Formula; Symmetry; Case; Functional; Remark; Result
As3GaN4; P3m1; -; HISS; -; density of states N(E) averaged over approximately EF ± 0.2 eV 0.088 states/eV per atom
WTa5; P-3m1; under 16 GPa pressure; vdW-DF3-opt2; -; density of states N(E) averaged over approximately EF ± 0.2 eV 1.029 states/eV per atom
Co2Ru3Ta; P-6m2; -; r2SCAN; -; "density of states N(E) averaged over approximately EF ± 0.2 eV 1.068 states/eV per atom; spin polarisation near the Fermi level 1.13 %; maximum atom-resolved spin moment 1.823 μ_B"
In2AuTi; P4/mmm; -; PBEsol; -; "density of states N(E) averaged over approximately EF ± 0.2 eV 0.546 states/eV per atom; Fermi velocity averaged over the Fermi surface 4.341 10⁵ m/s; modulus of rigidity (Hill average) 46.60 GPa; VRH-averaged elastic modulus E 122.8 GPa; single-crystal elastic constant C11 162.6 GPa; single-crystal elastic constant C12 86.42 GPa"
BiAg2Ni3; P-6m2; -; revTPSS; -; density of states N(E) averaged over approximately EF ± 0.2 eV 0.841 states/eV per atom
Nb3TiC4; Pm-3m; -; SCAN+rVV10; -; density of states N(E) averaged over approximately EF ± 0.2 eV 0.314 states/eV per atom
1T-PtTe2; -; -1.6% equibiaxial strain in (0001); PBEsol; doubtful: it relaxed to a cell whose proportions differ from the given one's by over 8%; "density of states N(E) averaged over approximately EF ± 0.2 eV 0.434 states/eV per atom; Fermi velocity averaged over the Fermi surface 5.893 10⁵ m/s; strain energy 6.895 meV/atom; direction-averaged in-plane stress σip (positive for tension) -2.711 GPa"
Ga2CuNiCo; P3m1; -; HSE12s+SOC; doubtful: the cell isn't fully relaxed; density of states N(E) averaged over approximately EF ± 0.2 eV 0.367 states/eV per atom
BaZnGa2Al; I-4m2; +1% uniaxial strain along [001]; HSE03+SOC; -; "density of states N(E) averaged over approximately EF ± 0.2 eV 0.284 states/eV per atom; strain energy 0.529 meV/atom; tension-positive uniaxial stress 0.708 GPa"
PdTiGe; P-62m; -; LDA; -; density of states N(E) averaged over approximately EF ± 0.2 eV 0.551 states/eV per atom
AlY3O; Pm-3m; -; r2SCAN; -; "density of states N(E) averaged over approximately EF ± 0.2 eV 0.579 states/eV per atom; free-carrier plasma energy averaged over all directions 3.988 eV; direction-averaged ρλ 14.90 10⁻¹⁶ Ω m²"
RhRuZrAg; F-43m; using the MgZrRuRh cell parameters; r2SCAN; -; "density of states N(E) averaged over approximately EF ± 0.2 eV 1.049 states/eV per atom; Fermi velocity averaged over the Fermi surface 2.740 10⁵ m/s; free-carrier plasma energy averaged over all directions 4.346 eV; direction-averaged ρλ 8.625 10⁻¹⁶ Ω m²"
Ga2InAgLa; Imm2; -; r2SCAN; -; "density of states N(E) averaged over approximately EF ± 0.2 eV 0.240 states/eV per atom; free-carrier plasma energy averaged over all directions 3.652 eV; direction-averaged ρλ 29.03 10⁻¹⁶ Ω m²"
InNi2La; R-3m; -; MS-PBEl; -; "density of states N(E) averaged over approximately EF ± 0.2 eV 0.731 states/eV per atom; Fermi velocity averaged over the Fermi surface 4.004 10⁵ m/s"
ordered TiS0.5Se0.5Te; P3m1; -; HSE06; -; density of states N(E) averaged over approximately EF ± 0.2 eV 0.294 states/eV per atom
ZnAu3; P4/mmm; -; HSE12; -; "density of states N(E) averaged over approximately EF ± 0.2 eV 0.229 states/eV per atom; Fermi velocity averaged over the Fermi surface 12.94 10⁵ m/s"